First-principles data

| Formula | Symmetry | Case | Functional | Remark | Result |
|---|---|---|---|---|---|
| GaN (gallium nitride) | - | phosphorus atom occupying a gallium lattice site, charge +2, atom: N with 1 P at 1.69 Å and 3 Ga at 2.07 to 2.08 Å, 1.7 Å from the defect | r²SCAN | - | ground-state Bader charge of N -1.83 e; N Bader charge variation ΔQ with respect to the perfect lattice -0.22 e |
| (0001) face of beta-Si3N4 bearing 6.0 NH2 and 6.0 NH species per square nanometre | - | surface N atom (bonded to 2 H and 2 Si; donating 2 H bonds to N; 1.4 Å below the adsorbate-free surface's top heavy atom) beside the adsorbed product of the step N-TaCl4* + NH3 → N-TaCl3(NH2)* + HCl (earlier: TaCl5 binds at N-H and loses Cl as HCl), adsorption density 0.67 nm⁻² | r2SCAN on r2SCAN+rVV10 geometries | the product may have lower forms | ground-state Bader charge of N -1.84 e; N Bader charge (core-hole state, incl. hole charge) -1.57 e |
| AlN (aluminum nitride) | - | carbon atom occupying an aluminum lattice site, charge -1, atom: N with 1 C at 1.59 Å and 3 Al at 1.91 to 1.93 Å, 1.6 Å from the defect | r²SCAN | - | ground-state Bader charge of N -1.92 e; N Bader charge variation ΔQ with respect to the perfect lattice 0.48 e |
| 2H-WSe2 | P63/mmc | N on Se's site next to a vacancy of Se, 2H polytype, at the measured lattice, charge +1, atom: N with 3 W at 1.95 Å, part of the defect | r²SCAN | - | ground-state Bader charge of N -1.39 e |
| α-SiO2(0001) (quartz) with 9.7 geminal Si–OH groups per nm² | - | N atom (in NH; bonded to H, and to O and Si of the surface) of reacted NH (turned into H2NO (with OH from the slab, on Si)), adsorption density 0.70 nm⁻² | r2SCAN on r2SCAN+rVV10 geometries | other products may be lower | ground-state Bader charge of N -1.03 e; N Bader charge (core-hole state, incl. hole charge) -0.90 e; number of electrons gained by the adsorbate on core-hole formation from Bader analysis, which overestimates the charge transfer 0.59 |
| monoclinic hafnia | No. 14 | complex formed by a silicon atom occupying a hafnium lattice site and nitrogen in an interstitial position, charge +1, atom: N with 2 O at 1.42 to 1.49 Å, 1 Si at 1.80 Å and 2 Hf at 2.79 to 2.93 Å, part of the defect | r²SCAN | - | ground-state Bader charge of N -0.38 e |
| Hf (hafnium) | No. 194 | nitrogen in an interstitial position, lowest-energy site, N coordinated by 6 Hf | r²SCAN | - | q_Bader(N) -1.93 e; N Bader volume 11.1 Å3 |
| Si2N2O (disilicon dinitride oxide) | No. 36 | complex formed by a nitrogen-on-oxygen antisite defect and hydrogen in an interstitial position, charge 0, atom: N with 1 H at 1.02 Å and 2 Si at 1.71 Å, part of the defect | r²SCAN | - | ground-state Bader charge of N -1.99 e; N Bader charge variation ΔQ with respect to the perfect lattice 0.32 e |